Q: What does transition-state theory on rev-vdW-DF2//r²SCAN+rVV10 give for MoCl5 adsorbed on a full inhibitor layer of 1,2-ethanedithiol (bound by ethanedithiol → C2H5S2* + ½ H2; 3.4 per nm²) on clean TiN(100) (A = 1.78 nm² per cell) (remark: not checked against measurements; it binds more strongly between the inhibitors; its electronic state is in doubt; the adsorbed precursor is ionized, so this holds only at about one per cell; the reference layer relaxed to a lower form; with estimated vibrations)?
A: The Arrhenius activation energy of molecular desorption at 400 °C is 1.34 eV, the decadic logarithm of the molecular desorption rate constant in s⁻¹ at 250 °C is 3.9, the decadic logarithm of the molecular desorption rate constant in s⁻¹ at 400 °C is 6.8 and the decadic logarithm of the molecular desorption rate constant in s⁻¹ at 550 °C is 8.6.

Q: What does optB88-vdW//r²SCAN+rVV10 give for MoO2Cl2 adsorbed on a full inhibitor layer of (dimethylamino)dimethyl(3,3,3-trifluoropropyl)silane (bound by SiMe2(C2H4CF3)(NMe2) → SiC7H15NF3* + ½ H2; 2.0 per nm²), less one molecule per cell, on bare Mo(110) (1.54 nm² cell) (remark: not checked against measurements)?
A: The non-dissociative adsorption energy (negative if bound) is -5.06 eV.

Q: What does transition-state theory on rev-vdW-DF2//r²SCAN+rVV10 give for the reaction O-H* + Ru(tmm)(CO)3 → O-Ru(CO)3(tmm·H)* (Ru(tmm)(CO)3 = tricarbonyl(trimethylenemethane)ruthenium) at a full inhibitor layer of 1,3-diisopropylimidazol-2-ylidene (bound by IiPr + H* → C9H17N2*; 0.7 per nm²) on methylated a-SiO2 slab modeling SiOCH, bearing 2.8 Si-CH3 groups and 1.4 OH groups per nm² (1.45 nm² surface unit cell, gas-phase pressure of 10 Pa) (remark: not checked against measurements; one patch of a glass that a learned potential made; the slab may have a lower form; with estimated vibrations)?
A: The log10 of the rate constant from the adsorbed state in s⁻¹ at 250 °C is -11.8.

Task: estimate the HSE06-D3(BJ)//r²SCAN+rVV10 result for H2O adsorbed on a full inhibitor layer of butanethiol (bound by BuSH + OH* → C4H9S* + H2O; 4.1 per nm²) on amorphous MoO3 with 4.1 OH per nm² (a model of molybdenum's native oxide) (1.46 nm² cell) (remark: r2SCAN+rVV10 missed its lab check on layers' densities and losses; one patch of a glass that a learned potential made).
Answer: non-dissociative adsorption energy (negative if bound) -0.76 eV